Simulation summary

melt-quenched amorphous InGaZnO4 (quench rate 3 K/ps), O atom (bonded to 1 In, 1 Ga and 1 Zn; 3.36 Å from the defect) at interstitial H (charge -1; as a hydroxyl; nearest metals Ga at 2.4 Å, In at 2.7 Å, Ga at 2.7 Å, In at 2.9 Å and Ga at 3.2 Å)
functional: HSE06 on r²SCAN geometries
remark: such values missed their lab check; a learned potential made the glass; it may ionize in a larger cell; metals trap two of the electrons, and in HSE06 such forms are almost never as stable as charge +1
oxygen-17 quadrupolar coupling C_Q: 5.41 MHz

amorphous In2O3, O atom (bonded to 4 In; 3.39 Å from the defect) at interstitial H (charge +1; as a hydroxyl; nearest metals In at 2.5 Å, In at 2.5 Å, In at 2.6 Å, In at 2.7 Å and In at 2.8 Å)
functional: DFT-r2SCAN
remark: such values missed their lab check; a learned potential made the glass
oxygen-17 quadrupolar coupling C_Q: -2.05 MHz
asymmetry parameter of the nuclear quadrupole interaction: 0.72

amorphous In-Ga-Zn oxide (In:Ga:Zn = 4:2:3), O atom (bonded to 1 In, 1 Ga and 2 Zn; 3.20 Å from the defect) at an O vacancy (charge 0; the missing O was bonded to 1 In, 1 Ga and 1 Zn; nearest metals Ga at 1.5 Å, In at 1.7 Å, Zn at 2.3 Å, In at 3.2 Å and Zn at 3.4 Å)
functional: DFT-r2SCAN
remark: such values missed their lab check; a learned potential made the glass
oxygen-17 quadrupolar coupling C_Q: 2.25 MHz
asymmetry parameter of the nuclear quadrupole interaction: 0.52

amorphous In-Ga-Zn oxide (In:Ga:Zn = 1:2:1), O atom (bonded to 1 In and 2 Ga; 3.86 Å from the defect) at an O vacancy holding one H (charge -1; as H on metal; the missing O was bonded to 3 Ga; nearest metals Ga at 1.4 Å, Zn at 2.0 Å, Ga at 2.3 Å, Zn at 3.0 Å and Ga at 3.2 Å)
functional: DFT-r2SCAN
remark: such values missed their lab check; a learned potential made the glass; metals trap two of the electrons, and in HSE06 such forms are almost never as stable as charge +1
oxygen-17 quadrupolar coupling C_Q: 5.74 MHz
asymmetry parameter of the nuclear quadrupole interaction: 0.54

amorphous indium-zinc oxide (1:3 In:Zn), O atom (bonded to 1 In and 3 Zn; 3.83 Å from the defect) at interstitial H (charge -1; as a hydroxyl; nearest metals Zn at 2.2 Å, Zn at 2.4 Å, Zn at 2.4 Å, Zn at 2.4 Å and Zn at 2.4 Å)
functional: LAK on r²SCAN geometries
remark: such values missed their lab check; a learned potential made the glass; it may ionize in a larger cell; metals trap two of the electrons, and in HSE06 such forms are almost never as stable as charge +1
oxygen-17 quadrupolar coupling C_Q: -1.66 MHz

amorphous 2:1:1 indium-gallium-zinc oxide, O atom (bonded to 2 In and 1 Zn at 1.94 to 2.09 Å), defect-free, quenched sample 5
functional: HSE06 on r²SCAN geometries
remark: such values missed their lab check; a learned potential made the glass
oxygen-17 quadrupolar coupling C_Q: 4.70 MHz

amorphous In-Ga-Zn oxide (In:Ga:Zn = 2:2:1), O atom (bonded to 3 In and 1 Zn at 1.97 to 2.30 Å), defect-free, quenched sample 7
functional: DFT-r2SCAN
remark: such values missed their lab check; a learned potential made the glass
oxygen-17 quadrupolar coupling C_Q: -2.71 MHz
asymmetry parameter of the nuclear quadrupole interaction: 0.10

amorphous gallium-zinc oxide (1:2 Ga:Zn), O atom (bonded to 4 Zn at 1.85 to 2.02 Å), defect-free, quenched sample 1
functional: r²SCAN with semicore states
remark: such values missed their lab check; a learned potential made the glass
oxygen-17 quadrupolar coupling C_Q: 2.12 MHz

amorphous In-Zn oxide (In:Zn = 1:5), O atom (bonded to 1 In and 3 Zn; 3.89 Å from the defect) at interstitial H (charge -1; as a hydroxyl; nearest metals Zn at 2.4 Å, Zn at 2.4 Å, Zn at 2.6 Å, Zn at 2.8 Å and Zn at 2.9 Å)
functional: HSE06 on r²SCAN geometries
remark: such values missed their lab check; a learned potential made the glass; it may ionize in a larger cell; metals trap two of the electrons, and in HSE06 such forms are almost never as stable as charge +1; includes a lasting rearrangement of the glass
oxygen-17 quadrupolar coupling C_Q: 5.81 MHz

amorphous In-Ga-Zn oxide (In:Ga:Zn = 1:3:6), O atom (bonded to 1 Ga and 4 Zn; 3.95 Å from the defect) at an O vacancy holding one H (charge +1; as H on metal; the missing O was bonded to 1 Ga and 3 Zn; nearest metals Zn at 1.8 Å, Zn at 1.9 Å, Zn at 2.3 Å, Ga at 2.8 Å and Zn at 3.3 Å)
functional: DFT-r2SCAN
remark: such values missed their lab check; a learned potential made the glass
oxygen-17 quadrupolar coupling C_Q: -2.72 MHz
asymmetry parameter of the nuclear quadrupole interaction: 0.86

amorphous In-Zn oxide (In:Zn = 1:1), O atom (neighbours Zn at 1.93 Å (which has 4 O), In at 2.08 Å (5 O), Zn at 2.12 Å (4 O), In at 2.24 Å (6 O); 2.93 Å from the defect) at an O vacancy (charge +2; the missing O was bonded to 1 In and 3 Zn; nearest metals Zn at 2.3 Å, Zn at 2.3 Å, Zn at 2.5 Å, In at 2.5 Å and Zn at 3.0 Å)
functional: LAK on r²SCAN geometries
remark: such values missed their lab check; a learned potential made the glass
oxygen-17 quadrupolar coupling C_Q: -3.22 MHz
asymmetry parameter of the nuclear quadrupole interaction: 0.46

amorphous In-Ga-Zn oxide (In:Ga:Zn = 1:1:4), O atom (bonded to 2 Ga and 1 Zn; 2.85 Å from the defect) at interstitial H (charge -1; as a hydroxyl; nearest metals Zn at 2.4 Å, Zn at 2.6 Å, Zn at 2.6 Å, Ga at 2.7 Å and In at 2.7 Å)
functional: HSE06 on r²SCAN geometries
remark: such values missed their lab check; a learned potential made the glass; the structure isn't a minimum in HSE06; it may ionize in a larger cell; metals trap two of the electrons, and in HSE06 such forms are almost never as stable as charge +1
oxygen-17 quadrupolar coupling C_Q: 4.58 MHz

amorphous 1:3:2 indium-gallium-zinc oxide, O atom (bonded to 3 Ga at 1.86 to 1.93 Å), defect-free, quenched sample 5
functional: HSE06 on r²SCAN geometries
remark: such values missed their lab check; a learned potential made the glass
oxygen-17 quadrupolar coupling C_Q: 5.94 MHz

amorphous In-Zn oxide (In:Zn = 1:2), O atom (bonded to 4 In; 2.73 Å from the defect) at an O vacancy holding two H (charge +2; as one H on metal and a hydroxyl; the missing O was bonded to 2 In and 2 Zn; nearest metals Zn at 2.0 Å, In at 2.1 Å, In at 2.6 Å, Zn at 3.0 Å and Zn at 3.0 Å)
functional: HSE06 on r²SCAN geometries
remark: such values missed their lab check; a learned potential made the glass
oxygen-17 quadrupolar coupling C_Q: 4.67 MHz

amorphous indium-gallium oxide (1:5 In:Ga), O atom (bonded to 1 In and 2 Ga; 3.48 Å from the defect) at an O vacancy holding one H (charge -1; as H on metal; the missing O was bonded to 3 Ga; nearest metals Ga at 1.9 Å, Ga at 2.0 Å, Ga at 2.6 Å, Ga at 3.2 Å and Ga at 3.4 Å)
functional: DFT-r2SCAN
remark: such values missed their lab check; a learned potential made the glass; metals trap two of the electrons, and in HSE06 such forms are almost never as stable as charge +1
oxygen-17 quadrupolar coupling C_Q: 5.49 MHz
asymmetry parameter of the nuclear quadrupole interaction: 0.58

amorphous 3:1:1 indium-gallium-zinc oxide, O atom (bonded to 2 In and 1 Ga; 2.42 Å from the defect) at interstitial H (charge -1; as H on metal; nearest metals In at 1.8 Å, Zn at 1.9 Å, Ga at 2.7 Å, In at 2.9 Å and In at 3.3 Å)
functional: DFT-r2SCAN
remark: such values missed their lab check; a learned potential made the glass; usually not the lowest form at this charge
oxygen-17 quadrupolar coupling C_Q: 5.39 MHz
asymmetry parameter of the nuclear quadrupole interaction: 0.63

amorphous 1:1:2 indium-gallium-zinc oxide, O atom (bonded to 1 In and 2 Ga; 3.28 Å from the defect) at an O vacancy (charge +2; the missing O was bonded to 1 In, 1 Ga and 2 Zn; nearest metals Zn at 2.4 Å, In at 2.5 Å, Zn at 2.7 Å, Zn at 2.9 Å and Ga at 3.0 Å)
functional: DFT-r2SCAN
remark: such values missed their lab check; a learned potential made the glass; includes a lasting rearrangement of the glass
oxygen-17 quadrupolar coupling C_Q: 5.13 MHz
asymmetry parameter of the nuclear quadrupole interaction: 0.59

amorphous 3:1:2 indium-gallium-zinc oxide, O atom (bonded to 2 In and 1 Ga; 2.59 Å from the defect) at an O vacancy holding one H (charge +1; as H on metal; the missing O was bonded to 2 In, 1 Ga and 1 Zn; nearest metals In at 2.0 Å, In at 2.2 Å, Ga at 2.3 Å, Zn at 2.9 Å and Ga at 3.3 Å)
functional: DFT-r2SCAN
remark: such values missed their lab check; a learned potential made the glass
oxygen-17 quadrupolar coupling C_Q: 5.48 MHz
asymmetry parameter of the nuclear quadrupole interaction: 0.43

amorphous 10:1:1 indium-gallium-zinc oxide, O atom (bonded to 2 In and 1 Ga; 3.94 Å from the defect) at an O vacancy holding one H (charge -1; as H on metal; the missing O was bonded to 3 In; nearest metals In at 2.1 Å, In at 2.2 Å, In at 2.3 Å, In at 2.6 Å and In at 3.6 Å)
functional: LAK on r²SCAN geometries
remark: such values missed their lab check; a learned potential made the glass; it may ionize in a larger cell; metals trap two of the electrons, and in HSE06 such forms are almost never as stable as charge +1
oxygen-17 quadrupolar coupling C_Q: 4.62 MHz

amorphous indium-gallium oxide (1:1 In:Ga), O atom (neighbours Ga at 1.89 Å (which has 4 O), In at 2.05 Å (4 O), In at 2.10 Å (5 O); 2.53 Å from the defect) at an O vacancy (charge +2; the missing O was bonded to 3 In and 1 Ga; nearest metals In at 2.2 Å, Ga at 2.3 Å, In at 2.5 Å, In at 2.6 Å and Ga at 3.8 Å)
functional: DFT-r2SCAN
remark: such values missed their lab check; a learned potential made the glass
oxygen-17 quadrupolar coupling C_Q: 6.12 MHz
asymmetry parameter of the nuclear quadrupole interaction: 0.48

amorphous indium-gallium oxide (1:2 In:Ga), O atom (bonded to 1 In and 2 Ga at 1.85 to 2.17 Å), defect-free, quenched sample 1
functional: LAK on r²SCAN geometries
remark: such values missed their lab check; a learned potential made the glass
oxygen-17 quadrupolar coupling C_Q: 5.75 MHz